crystal	symmetry	functional	result
monoclinic yttrium chromium oxide YCrO₄	P2₁/c, #14	r2SCAN+U	hole effective density of states (Nv) at 300 K 3.3e+20 per cm³; splitting between the top valence band and the next same-spin band 0.00 eV; energy separation between the spin-up and spin-down valence-band maxima 1.88 eV
Zr3RuCu2	P4/mmm	DFT (r2SCAN)	EFG tensor eigenvalue V_zz for Ru -1.62 ×10²¹ V/m²; Ru-site field-gradient asymmetry parameter 0.00; Ru quadrupolar coupling constant C_Q (absolute value) 18.0 MHz; highest Ru NQR frequency 5.41 MHz; EFG tensor eigenvalue V_zz for Cu 1.08 ×10²¹ V/m²; Cu-site field-gradient asymmetry parameter 0.00
SrCu5	F-43m	DFT (r2SCAN)	per-atom electron population of the occupied Cu(3d) states 9.8; Cu 3d-band center vs. E_F (occupied states) -3.04 eV
monoclinic holmium bromide HoBr₃	C2/m, #12	r2SCAN+rVV10	hole density-of-states effective mass 3.0 m_e; hole effective density of states (Nv) at 300 K 1.3e+20 per cm³; E(VB) − E(VB−1) 0.11 eV
monoclinic cerium uranium tantalum nitride Ce₂UTaN₆	P2₁/c, #14	DFT (r2SCAN)	theoretical band gap including spin-orbit coupling 0.00 eV
orthorhombic scandium chromium boride ScCrB₄	Pbam, #55	DFT (r2SCAN)	average net Bader charge per Sc atom 1.69 e; average net Bader charge per Cr atom 0.89 e; average net Bader charge per B atom -0.64 e
cubic niobium cobalt carbide Nb₃Co₃C	Fd3̄m, #227	DFT (r2SCAN)	cell volume per atom 13.1 Å³/atom
orthorhombic calcium titanium sulfide CaTiS₃	Pnma, #62	r2SCAN shifted to the HSE06 gap	theoretical absorption edge offset above E_g 0.08 eV; energy at which direct absorption first reaches 10 per micrometre 1.42 eV; direct optical absorption coefficient α at λ = 589 nm 38 per μm; η_max of an ideal 0.5 μm thick solar cell (direct transitions only) 29.8 %